r²SCAN+rVV10 run on LaBi3O6 (space group P6/m) finished: calculated density = 7.86 g/cm^3, energy relative to competing phases = 55 meV/atom, cohesion energy = 4.82 eV atom⁻¹
r2SCAN meta-GGA run on hexagonal Y3InN4 (space group P63/mmc) finished: calculated density = 6.30 g/cm^3, energy relative to competing phases = 215 meV/atom, cohesion energy = 5.52 eV atom⁻¹
r2SCAN meta-GGA run on hexagonal Ba2Ge2Bi (space group P63/mmc) finished: calculated density = 6.22 g/cm^3, energy relative to competing phases = 164 meV/atom, cohesion energy = 3.48 eV atom⁻¹, DOS(EF) = 0.42 per eV per atom
r²SCAN+U run on CaIrO3-type NaCoF3 finished: calculated density = 4.05 g/cm^3, energy relative to competing phases = 15 meV/atom
r2SCAN meta-GGA run on orthorhombic Mg7Si2Sb2 (space group Cmm2) finished: calculated density = 2.87 g/cm^3, energy relative to competing phases = 48 meV/atom, cohesion energy = 2.70 eV atom⁻¹
r²SCAN+rVV10 run on monoclinic AgP (space group C2/m), no spin finished: calculated density = 6.30 g/cm^3, cohesion energy = 3.36 eV atom⁻¹, DOS(EF) = 0.052 per eV per atom
r²SCAN+rVV10 run on Ni3BiN (space group P3) finished: calculated density = 9.14 g/cm^3, energy relative to competing phases = 138 meV/atom, cohesion energy = 4.29 eV atom⁻¹, DOS(EF) = 0.59 per eV per atom
r2SCAN meta-GGA run on orthorhombic ZrGe3 (space group Pmma) finished: calculated density = 6.71 g/cm^3, energy relative to competing phases = 132 meV/atom, cohesion energy = 4.67 eV atom⁻¹, DOS(EF) = 0.31 per eV per atom
r2SCAN meta-GGA run on orthorhombic AuGaGeO5 (space group Pmma) finished: calculated density = 6.59 g/cm^3, cohesion energy = 4.37 eV atom⁻¹
r2SCAN meta-GGA run on V5Mn2Zn3 (space group Pmm2) finished: calculated density = 6.87 g/cm^3, energy relative to competing phases = 30 meV/atom, cohesion energy = 3.54 eV atom⁻¹, DOS(EF) = 0.54 per eV per atom
r2SCAN meta-GGA run on Mo4RhB4 (space group C2/m) finished: calculated density = 9.10 g/cm^3, energy relative to competing phases = 21 meV/atom, cohesion energy = 6.33 eV atom⁻¹, DOS(EF) = 0.46 per eV per atom
r²SCAN+U run on CuCl2 (space group P21/c) finished: calculated density = 3.70 g/cm^3; vs experiment: CuCl2 (C2/m): density 3.39 g/cm³ (293 to 298 K)
r2SCAN meta-GGA run on Ti8Co2CuC8 (space group P4/nmm) finished: calculated density = 5.56 g/cm^3, energy relative to competing phases = 34 meV/atom, cohesion energy = 6.67 eV atom⁻¹, DOS(EF) = 0.17 per eV per atom
r2SCAN meta-GGA run on HgZn2Se2I2 (space group Fmm2) finished: calculated density = 5.71 g/cm^3, cohesion energy = 2.15 eV atom⁻¹
r²SCAN+rVV10 run on orthorhombic BiMoS3 (space group Amm2) finished: calculated density = 6.31 g/cm^3, energy relative to competing phases = 60 meV/atom, cohesion energy = 4.24 eV atom⁻¹, DOS(EF) = 0.39 per eV per atom
r2SCAN meta-GGA run on LaGa3O6 (space group C2/c) finished: calculated density = 5.99 g/cm^3, energy relative to competing phases = 14 meV/atom, cohesion energy = 5.46 eV atom⁻¹